crystal; system; functional; remark; ground-state IAO charge of Si [e]
SiO₂ with an underlying Si₃N₄ layer; "Si atom (bonded to 3 N at 1.75 to 1.79 Å and 1 Si at 2.42 Å; 1.5 Å from the defect's centre; 0.5 Å into the amorphous Si3N4 from the interface) at an O vacancy (charge -1; spin moment 1 μB; 0.3 Å into the amorphous Si3N4 from the interface) in a stack"; DFT-HSE06; "one small model of the interface; the carrier is trapped on other atoms nearby"; 1.05
Si strained to the in-plane lattice of Si₀.₇₅Ge₀.₂₅(001); "Si atom (bonded to 4 Si at 2.36 to 2.37 Å; 2.5 Å from the defect's centre; 0.7 Å into the Si from the interface) at interstitial H (charge -1; 1.9 Å into the Si from the interface) in a stack"; DFT-HSE06; one small model of the interface; 0.02
fully strained Si₀.₅Ge₀.₅ on Si(001); "Si atom (bonded to 2 Si at 2.36 to 2.50 Å and 1 Ge at 2.40 Å; 2.0 Å from the defect's centre; 3.5 Å into the Si0.5Ge0.5 from the interface) at a Si vacancy (charge 0; 4.9 Å into the Si0.5Ge0.5 from the interface) in a stack"; DFT-HSE06; one small model of the interface; 0.01
Al2O3 on In0.5Ga0.5As(110); "added Si atom (bonded to 3 As at 2.37 to 2.42 Å; 1.0 Å into the In0.5Ga0.5As from the interface) at a Ga dangling bond (backed by three As) with Si in place of the Ga (charge +1; spin moment 1 μB; 1.0 Å into the In0.5Ga0.5As from the interface) in a stack"; DFT-HSE06; "one small model of the interface; the alloy is an ordered stand-in"; 0.20